DFT results

Crystal; Symmetry; System; Functional; Remark; Result
NTi; Fm-3m, cubic; F interstitial, under 1 bar each of HF and H2, if no compound forms; r2SCAN+rVV10 on rescaled r2SCAN geometries; not checked against measurements; "log10 of the fluorine solubility (atoms per host atom) at 100 °C -74.0; log10 of the fluorine solubility (atoms per host atom) at 400 °C -43.3; log10 of the fluorine solubility (atoms per host atom) at 800 °C -29.1"
gaseous HfI(NMe2)3; -; name: tris(dimethylamido)iodohafnium; ωB97M-V//ωB97X-D3(BJ); "not checked against measurements; the ion is at best metastable; a dipole-bound anion wouldn't show in this basis"; adiabatic electron affinity (EA_a) -0.22 eV
HF adsorbate on hydroxylated hexagonal wurtzite ZnO(10-10) with surface densities of 3.0 nm⁻² terminal OH, 3.0 nm⁻² bridging OH and 3.0 nm⁻² H2O; -; coverage 0.75 per nm², reacted: split into F (unbound) and H (on O), 1 F-H bond opened; RPBE-D3//r2SCAN+rVV10; "not checked against measurements; other products may be lower"; E_ads for reactive adsorption from the gas phase (negative if exothermic) -0.79 eV
reaction in water with reactants CH3COOH and Si(OH)3(NHSiH3) and products Si(OH)3(OC(O)(CH3)) and SiH3(NH2); -; undissociated molecules at 1 mol/L in pure water, no explicit solvent; DLPNO-CCSD(T)/CBS//B3LYP-D4 plus ωB97M-V/SMD solvation; checked against only a few measurements; Gibbs free energy change for the reaction at 25 °C -13.8 kJ/mol
amorphous oxide of In and Zn in the atomic ratio 1:3; -; "In atom (bonded to 5 O and 1 H; to 5 O without the defect; 2.10 Å from the defect) at interstitial H (charge -1; as H on metal; nearest metals Zn at 1.8 Å, Zn at 1.9 Å, In at 2.1 Å, Zn at 2.9 Å and Zn at 3.0 Å)"; HSE06 on r2SCAN geometries; "such values missed their lab check, which had only other elements; a learned potential made the glass; usually not the lowest form at this charge"; ¹¹⁵In C_Q 204 MHz
MoNCl2* + H* → MoNCl* + HCl* on the Mo/N-terminated β-Mo2N(001) surface; -; -; RPBE//rev-vdW-DF2; this method puts whole depositions too far uphill; reaction energy with each species adsorbed separately 1.65 eV
Ga interstitial embedded within the layer of free-standing monolayer GaSe; -; -; HSE06; "the same atoms are lower as another defect; not checked against measurements"; "charge-neutral formation energy relative to the elemental solid of Ga 2.81 eV; E^f(q = 0) at the Ga-rich limit 2.81 eV; E^f(q = 0) at the Se-rich limit 4.23 eV"
bare Cu2O(111); -; ordered monolayer of the carboxylic acid C19H38O2 (R-COOH → RCOO* + H*, R = octadecyl, H* on a surface anion), 4.84 molecules per nm², 3 per cell; BEEF-vdW on rev-vdW-DF2 geometries; "this kind of calculation missed its lab check; such changes were mostly too negative; a non-stoichiometric surface may be more stable; not every molecule is bonded to the surface; protons moved, so the layer isn't quite the equation's product; includes a rearrangement of the surface"; change in work function after coating, taken as the vacuum-level step with band bending neglected -1.43 eV
P-doped silica glass (PSG, atomic P/Si = 1/8, Si32P4O74 supercell); -; reaction Si-O + HCl → Si-Cl + H-O of one molecule with one Si-O bond, at one 1.62 Å bond picked as typical, with the attacked Si bonded to 4 O, and the leaving O to 2 Si at an angle of 141° to the bond; r2SCAN on r2SCAN+rVV10 geometries; "the same calculation in r2SCAN+rVV10 missed its lab check on reaction energies; the glass is a bond-switching model; other bonds change too"; ΔE_rxn (vs. free molecule + empty glass, negative = favourable) 1.32 eV
CFO adsorbate on Rh(111); -; -; optB88-vdW//rev-vdW-DF2; the same calculation in rev-vdW-DF2 missed its lab check; formation energy relative to H2O(g), CH4(g), HF(g) and H2(g) 1.47 eV
bare β-Ga2O3(010); -; "O atom (in C5H7O2; bonded to C, and to Ga of the surface; one of 2 alike) of reacted acetylacetone (enol) (split into C5H7O2 (on Ga) and H (on O)), coverage 0.73 per nm²"; HSE06 ΔSCF on r2SCAN+rVV10 geometries; "not checked against measurements; the surface is metastable, as it has a lower form; other products may be lower"; O 1s BE shift (ref. C-bonded O in Hacac gas) 1.10 eV
a-Si3N4 with 4.3 NH2/nm² and 4.3 NH/nm²; -; "reaction N-H* + Hf(OiPr)4 → N-Hf(OiPr)3* + iPrOH (Hf(OiPr)4 = tetraisopropoxohafnium) at a full inhibitor layer of acetylacetone (enol) (bound by Hacac + NH2* → C5H7O2* + NH3; 3.4 per nm²), less one molecule per cell,, 1.16 nm² cell, gas at 10 Pa"; transition-state theory on r2SCAN+rVV10; "not checked against measurements; crowded by its periodic images; from a constrained structure, not a true saddle; its edge-sharing tetrahedra may be unusually reactive; one patch of a glass that a learned potential made; the slab has a lower form; with estimated vibrations"; "Arrhenius activation energy at 250 °C, relative to the adsorbed state 2.71 eV; base-10 logarithm of the Arrhenius A factor for reaction from the adsorbed precursor state in s⁻¹ at 250 °C 13.1; log10 k_fwd (k_fwd in s⁻¹, adsorbed reactant) at 250 °C -13.1"
amorphous TiO2 with 4.1×10¹⁴ OH/cm²; -; "tricarbonyl(trimethylenemethane)ruthenium adsorbed on a full inhibitor layer of aniline (bound by aniline + OH* → C6H6N* + H2O; 2.7 per nm²), less one molecule per cell,, 1.46 nm² cell"; r2SCAN+rVV10; one patch of a glass that a learned potential made; "d(O_mol···H_inh), shortest 2.25 angstrom; Ru height of the precursor above the pristine layer's top heavy atom 0.0 angstrom; net Bader charge of the adsorbed molecule -0.02 e"
amorphous HfO2 with 6.7 OH per nm²; -; "C atom (bonded to 2 H, O and C; one of 4 alike) of intact adsorbed Si(OEt)4, coverage 0.84 per nm²"; r2SCAN on r2SCAN+rVV10 geometries; "one small patch, and a learned potential made the glass; a bond of the surface opens"; "C Bader charge (ground state) 0.46 e; net Bader charge of the core-ionized carbon atom, core-hole charge included -0.62 e; core-hole-induced increase in the adsorbate's Bader electron count (overestimates CT) 0.13; max–min spread in initial-state C 1s chemical shifts among like atoms 0.36 eV"
clean silicon (001) surface with a 2×1 reconstruction; -; reaction H2O(g) → OH* + H* (dissociative adsorption) at the two atoms of one dimer (bare Si and bare Si), 2.36 nm² cell; r2SCAN+rVV10; -; "ZPE(TS) − ZPE(adsorbed state) -0.16 eV; zero-point energy correction to the transition-state energy relative to the separated reactants -0.05 eV; ΔZPE_ads before reaction 0.11 eV; zero-point vibrational energy (ZPVE) correction to the reaction energy of the product relative to the separated reactants 0.02 eV"
solution equilibrium C2HF3O2 ⇄ C2F3O2⁻ + H⁺ (solvent: water); -; ligand, in any protonation state: trifluoroacetate; PBE0-D3(BJ)/SMD//B3LYP-D4 with no outer waters and a literature proton hydration energy; "the same calculation in ωB97M-V/SMD missed its lab check; the method's mean absolute error on like measurements is 3.8 log units"; acidity constant pK_a at 25 °C -0.5
GaN:Mg,Nb (33.3 and 16.7 cat%, respectively), layered hexagonal structure with the layers fixed flat; -; stress-free, one quasi-random Ga24Mg16Nb8N48 cell; HSE06 on r2SCAN+rVV10 geometries; not checked against measurements; energy relative to the wurtzite-type (B4) structure 126.3 meV per formula unit
gaseous HfMeF2; -; name: difluoro(methyl)hafnium; ωB97M-V//ωB97X-D3(BJ); -; "Hf 5d contribution to the hole orbital after ionisation without geometry relaxation 55 %; Hf 6s contribution to the hole orbital after ionisation without geometry relaxation 36 %; fraction of the orbital vacated by vertical ionization not spanned by the occupied free-atom shells 8 %; r_rms of the orbital vacated on vertical ionisation 1.6 angstrom"
AsGa; -; interstitial Ti diffusion, path: the lowest for long-range travel, charge +2; r²SCAN; this method missed its lab check; "migration volume (positive if pressure raises the barrier) 10.6 Å³; biaxial strain sensitivity of the activation energy for migration, (001) plane, tension positive, signed minimum over orientations -68 meV/%; maximum ∂E_m/∂ε_biax over orientations, (001) plane, tensile strain positive -48 meV/%; lowest (signed) strain coefficient of the migration energy among orientations, under uniaxial tension along [110] -44 meV/%; maximum strain derivative of the migration barrier over orientations, uniaxial stress along [110] (tensile strain positive) -16 meV/%"
wurtzite GaN; P63mc; Ge on N's site, net spin 0 μB at charge +5 and 1 μB at charge +4, in a metastable form at charge +5; HISS; "it has rearranged away from the named sites; the same atoms are lower as another defect; one charge is never the lowest (negative U); an unsure charge correction; such barriers missed their lab check, and real ones can be far lower"; "classical thermal barrier for hole capture from the 1D configuration-coordinate model, starting charge state +4 0.07 eV; Marcus barrier for hole capture in charge state +4 0.07 eV"
GaInO4Zn; P2/m, monoclinic; H–vacancy complex (H_i–V_Ga), with its cations ordered, net spin 0 μB at charge 0 and 1 μB at charge -1, in a metastable form at charge 0; HSE06; "one charge is never the lowest (negative U); a lower electronic state was found; one charge would lose its carrier to a band"; "ΔQ in the one-dimensional configuration coordinate diagram (0/-1) 3.00 amu^½ Å; maximum atomic displacement between charge states 0 and -1 0.18 angstrom"
SiF3I adsorbed on Mo/Si-terminated tetragonal MoSi2(110); -; -; detailed balance with unit sticking on optB88-vdW//rev-vdW-DF2; the same calculation in rev-vdW-DF2 missed its lab check on binding energies; "log10(k_d/s⁻¹) for desorption at 200 °C 7.9; log10(k_d/s⁻¹) for desorption at 300 °C 9.2; log10(k_d/s⁻¹) for desorption at 400 °C 10.1"
the reaction Al(CH3)2Cl* + CuCl* → Al(CH3)2Cl2* + Cu* on Al-terminated θ-CuAl2(001); -; -; RPBE//rev-vdW-DF2; "this method puts whole depositions too far uphill; the surface itself rearranges"; reaction energy with each species adsorbed separately 0.20 eV
two-atom system of uncharged Li and In in free space; -; lowest electronic state found, the interaction energy over the bare nuclei's repulsion; scalar-relativistic r2SCAN; not checked against measurements; V(r)/[Z₁Z₂e²/(4πε₀r)] at a separation of 2.4 Å -0.000770